| crystal | space group | functional | result | measured |
|---|---|---|---|---|
| Hg2SO4 | #5 | r2SCAN+rVV10 | calculated density 7.26 g/cc; E_compound − E_competing phases 42 meV per atom; cohesive energy of the solid 3.32 eV per atom | - |
| SrZnSnS4 | Ama2 | r2SCAN+rVV10 | calculated density 3.86 g/cc; E_compound − E_competing phases 28 meV per atom; cohesive energy of the solid 3.98 eV per atom | SrZnSnS4 (orthorhombic, Fdd2): density = 3.854 g/cm³ (calculated from X-ray cell) |
| NiPdSi2 | #26 | r²SCAN | calculated density 6.90 g/cc; E_compound − E_competing phases 29 meV per atom; cohesive energy of the solid 5.00 eV per atom; DOS at the Fermi level 0.25 per eV per atom | - |
| HfSn2S6 | #162 | r2SCAN+rVV10 | calculated density 4.84 g/cc; E_compound − E_competing phases 68 meV per atom; cohesive energy of the solid 4.45 eV per atom | - |